gaseous Cr(nacnac)3, nacnac: N,N'-dimethyl-2,4-pentanediiminato
functional: PBE0-D3(BJ)
shortest Cr-N distance (centre to ligand): 2.066 Å
longest Cr-N distance (centre to ligand): 2.120 Å
intrinsic atomic orbital charge on the central Cr: 1.36 e
Bader charge on the central Cr: 1.78 e